First-principles data

| Crystal | Symmetry | Case | Theory | Remark | Result | observed |
|---|---|---|---|---|---|---|
| hydroxylated α-quartz SiO2(0001) (9.7 geminal OH/nm²) | - | Hf atom (in Cl3Hf; bonded to 3 Cl, and to 2 O of the surface) of the adsorbed product of the step O-H* + HfCl4 → O-HfCl3* + HCl, at a coverage of 0.70/nm² | r2SCAN+rVV10 | the product may have lower forms | shortest Hf–Cl bond length 2.33 Å; maximum Hf–Cl bond length 2.38 Å; distance from Hf to the nearest surface O atom 1.92 Å; maximum Hf–O bond distance to the substrate 2.28 Å; height along the surface normal, measured from the adsorbate-free slab's topmost heavy atom 1.3 Å | - |
| γ-AlTi | P4/mmm | - | r²SCAN | - | a-axis lattice constant 2.8119 Å; lattice parameter c 4.0631 Å | AlTi (tetragonal P4/mmm): a = 2.826, c = 4.074 Å (phase in multiphase Dy-doped Ti-Al alloy, XRD Rietveld refinement) |